DFT results

We ran PET-OMat-S (machine-learned potential) on Bi_Ge in tetragonal Ge1 Sc2 (P4/nmm) (site fraction 1/8) and found that its substitution energy is 0.5 eV.
When Pt_Al in AlN (aluminium nitride) (site fraction 1/36) is calculated with GGA-PBEsol, the substitution energy is 7.6 eV.
We ran GGA-PBEsol on Zn substituting for Al (site 2 of 4) in Sr2Ga3Al5 (C222) (1 in 15) and found that its substitution energy is -0.1 eV.
When Pb_As in hexagonal As1 Nb3 Se3 (P6₃/m) (site fraction 1/4) is calculated with GGA-PBEsol, the substitution energy is 2.9 eV.
We ran r2SCAN+D3(BJ) on Bi substituting for Te (site 1 of 5) in Hf3ZrSe3Te5 (P3m1) (1 in 20) and found that its substitution energy is 1.7 eV.
When Ni_Au (site 1 of 2) in tetragonal Au3 V1 (I4/mmm) (site fraction 1/24) is calculated with BEEF-vdW (remark: doubtful: it includes the strain energy of another functional's geometry), the substitution energy is 0.3 eV.
When Si substituting for Ge in La2Ni4GeP3 (P-4m2) (1 in 4) is calculated with MACE-MPA-0 (machine-learned potential), the substitution energy is -0.3 eV.
We ran HSE on Sb substituting for Sn in Sn2Ge5Si5 (P-4m2) (1 in 4) (remark: doubtful: it includes the strain energy of another functional's geometry) and found that its substitution energy is 0.9 eV.
We ran HSE on Au_Fe in trigonal As2 Cr3 Fe3 Ge1 (P31m) (site fraction 1/9) (remark: doubtful: it relaxed to a cell whose proportions differ from the given one's by over 8%) and found that its substitution energy is -0.3 eV.
We ran HSE on Pt substituting for Si (site 3 of 3) in Mg9Si5 (P63/m) (1 in 10) and found that its substitution energy is -1.3 eV.
We ran SevenNet-0 (machine-learned potential) on Sb_Te (site 1 of 2) in monoclinic In3 Sc2 Te6 Y1 (C2/m) (site fraction 1/18) and found that its substitution energy is 0.8 eV.
When Zn_Mg in tetragonal In3 Mg1 Pd4 (I4/mmm) (site fraction 1/4) is calculated with GGA-PBEsol, the substitution energy is 0.7 eV.
We ran r2SCAN+D3(BJ)-ATM on Se_As (8-fold site) in tetragonal As5 Nb4 Rh5 (I4̄) (site fraction 1/15) and found that its substitution energy is 0.5 eV.
When Cu_Hg in monoclinic Hg1 Mg1 Te3 Zn1 (Cm) (site fraction 1/6) is calculated with HSE (remark: doubtful: it includes the strain energy of another functional's geometry), the substitution energy is 1.0 eV.
When Hf substituting for Ta in TaZn2Al5 (C2/m) (1 in 4) is calculated with SevenNet-l3i5 (machine-learned potential), the substitution energy is -0.4 eV.
We ran HSE on Sn_P in orthorhombic Al8 As6 P1 Sb1 (Pmm2) (site fraction 1/4) and found that its substitution energy is 2.8 eV.
When P_S in rhombohedral Pb4 S1 Se4 Sn1 (R3m) (site fraction 1/4) is calculated with r2SCAN+SOC (remark: doubtful: it includes the strain energy of another functional's geometry), the substitution energy is 1.5 eV.
We ran r2SCAN+SOC on Cd substituting for Si in Ni3Si (Pm-3m) (1 in 8) and found that its substitution energy is 2.7 eV.
When Ge_O (site 3 of 3) in monoclinic CaV₂O₆ (calcium metavanadate) (C2/m) (site fraction 1/18) is calculated with GGA-PBEsol, the substitution energy is 5.5 eV.
When Bi_Te (6-fold site) in orthorhombic Cs1 Te3 Y1 Zn1 (Cmcm) (site fraction 1/18) is calculated with HSE, the substitution energy is 2.7 eV.
We ran PET-OMAD-S (machine-learned potential) on Si_As in triclinic As2 La6 P3 Se1 (P1̄) (site fraction 1/6) and found that its substitution energy is 2.0 eV.
We ran HSE on C substituting for O (site 3 of 4) in NbVO5 (Pnma) (1 in 20) and found that its substitution energy is 7.8 eV.
When Bi_Sb (site 4 of 5) in triclinic As1 In7 P1 Sb5 (P1) (site fraction 1/10) is calculated with HSE (remark: doubtful: it includes the strain energy of another functional's geometry), the substitution energy is 0.4 eV.
We ran AM05 on La substituting for Ba in BaCoSO (P21/m) (1 in 8) (remark: doubtful: it includes the strain energy of another functional's geometry) and found that its substitution energy is -0.5 eV.